Calculated properties

LaMnGe (P4/nmm, tetragonal), -2% uniaxial strain along [001]
functional: PBEsol
calculated band gap: 0.0 eV

Ba2Pd3P3 (Immm, orthorhombic), on the lattice of Ba2Pd3As3
functional: r2SCAN
calculated band gap: 0.0 eV

Ti7W6O30 (P3)
functional: PBEsol
calculated band gap: 0.0 eV

hafnium(IV) silicate (Cmmm, orthorhombic), +2.4% biaxial strain in the (010) plane
functional: HSE06
calculated band gap: 3.4 eV
experimental value: unstrained HfSiO4 (amorphous): band gap = 6.0 eV

Cs2La2SSe3 (P3m1, trigonal)
functional: B3LYP
calculated band gap: 3.5 eV

La2Hf2O5Se2 (I4/mmm), +1.5% biaxial strain in the (001) plane, other dimensions held
functional: HSE06
calculated band gap: 3.0 eV

Fe2Cu4SeS3 (Cm, monoclinic), on the lattice of Fe2Pd4SeS3
functional: r2SCAN
calculated band gap: 0.0 eV

Nb2WVO8 (Cmmm, orthorhombic)
functional: HSE06
remark: not the ground state; doubtful
calculated band gap: 0.7 eV

V3Se4Te2 (P-6m2, hexagonal)
functional: PBEsol+SOC
calculated band gap: 0.0 eV

SnGe2SiTe8 (P-4)
functional: LDA
remark: doubtful: the gap is so narrow that the bands may be crossed or inverted
calculated band gap: 0.0 eV

TiZr2Cu (P4mm, tetragonal), on the lattice of TiMo2Cu
functional: LAK
calculated band gap: 0.0 eV

Cs2KTbCl6 (Fm-3m)
functional: PBEsol
calculated band gap: 0.4 eV